DFT results

CCSD(T)//ωB97X-D3(BJ) run on cleavage of the Ti(OH)3–F bond in gas-phase TiF(OH)3 (remark: not checked against measurements) finished: BDE at 0 K = 5.84 eV